Calculated properties

With r²SCAN, we obtain for a CuInP2S6-type monolayer of CuInP2Se6 (at +1% biaxial strain, relaxed from a polar start, dipole pointing up) (remark: the same calculation in r2SCAN+rVV10 missed its lab check) an out-of-plane displacement of the mobile cation from the layer midplane, positive upward of 1.341 Å.

With r²SCAN, we obtain for a CuInP2S6-type monolayer of AgSbP2S6 (relaxed from a polar start) (remark: the same calculation in r2SCAN+rVV10 missed its lab check; it has no polar well) an out-of-plane displacement of the mobile cation from the layer midplane, positive upward of 0.003 Å.